Computed values

At the GGA-PBEsol level, GaInSTe (Pm) (-2% biaxial strain in the (001) plane) shows a lattice parameter a of 4.705 Å, a unit-cell edge length b of 3.972 Å, a lattice parameter c of 10.71 Å, a density of 5.713 g/cm^3, an average nearest-neighbor distance ⟨dNN⟩ of 2.537 Å and a d_min(S–first shell) of 2.339 Å. According to GGA-PBEsol, Zn4CuPd (C2/m) has an average DOS within approximately ±0.2 eV of the Fermi level of 0.278 states/eV per atom, a G_Hill of 37.36 GPa, a Young's modulus (Voigt–Reuss–Hill average) of 102.5 GPa, a Drude ħω_p (rms average over x, y and z) of 8.139 eV, a mean ρ0 × λ over crystal directions of 8.236 10⁻¹⁶ Ω m² and a ν_VRH of 0.371. According to MACE-MPA-0+D3(BJ) (machine-learned potential), SrBaTe2O6 (R-3) has a cell volume per atom of 19.5 Å³/atom. According to GGA-PBEsol, MgHg3Se2Te2 (R3m) has a cell volume per atom of 31.0 Å³/atom. At the DFT-LDA level, Sr3PbS4 (Pm-3m) shows an enthalpy of formation of -2.03 eV atom⁻¹. According to AM05, Hg2Mg2Se3Te (P3m1) (+1% biaxial strain in the (0001) plane) (remark: doubtful: the gap is so narrow that the bands may be crossed or inverted) has a theoretical min. direct gap of 0.034 eV. At the r²SCAN level, LaSeO3F (P-1) shows a static εr of 8.7. According to PET-MAD-S 1.6 (machine-learned potential), AlB3As4 (R3m) (at 5 GPa) has a cell volume per atom of 15.1 Å³/atom. According to evGW0@r²SCAN, Mo3Te2SSe3 (Cm) has a theoretical Eg of 1.20 eV. According to GGA-PBEsol, ZrTi (P4/mmm) has a density of 5.941 g/cm^3, an average nearest-neighbor distance ⟨dNN⟩ of 3.004 Å, an average distance d_avg from Zr to the 12 nearest atoms of 3.019 Å and an average distance d_avg from Ti to the 12 nearest atoms of 3.019 Å. At the GGA-PBEsol level, SrMgAl3 (I-4m2) shows a compression modulus of 51 GPa. According to PET-OMAD-S (machine-learned potential), LiTi2 (I4/mmm) (on the lattice of Ti2Ag) has a softest optical mode frequency at q = 0 (negative if unstable) of 202.2 cm^-1. According to HSE, D03-ordered triiron aluminide (+1.2% biaxial strain in the (111) plane) has a softest optical mode frequency at q = 0 (negative if unstable) of 193.7 cm^-1. At the AM05 level, Cr5W3 (P4/mmm) shows an enthalpy of formation of 0.07 eV atom⁻¹. At the r²SCAN level, Pt3Ir6ZrHf2 (C2/m) (-1.5% biaxial strain in the (001) plane) shows a softest optical mode frequency at q = 0 (negative if unstable) of 91.11 cm^-1. According to GGA-PBEsol, InY2Se (R-3m) has a compression modulus of 69 GPa.